Computed values

Q: What does MVS give for BaCaAs12 (space group Pm, #6)?
A: The calculated E_gap is 0.00 eV.

Q: What does DFT-r2SCAN give for Ta2WVC2 (space group Pm, #6)?
A: The calculated density is 13.49 g/cm³, the nearest-neighbor distance averaged over all atoms is 2.094 Å, the lattice parameter a is 4.773 Å, the unit-cell parameter b is 3.048 Å, the c-axis lattice parameter is 5.251 Å and the lattice angle β of the conventional cell is 91.09 °.

Task: estimate the DFT-HSE06 result for La4Pd3PtBi4 (space group P-43m, #215).
Answer: wavenumber of the lowest-lying optical phonon at the Brillouin zone centre (negative if imaginary) 66.42 cm-1

Q: What does DFT-r2SCAN give for Sc2SbBi (space group P63/mmc, #194) (at 2 GPa)?
A: The wavenumber of the lowest-lying optical phonon at the Brillouin zone centre (negative if imaginary) is 60.33 cm-1.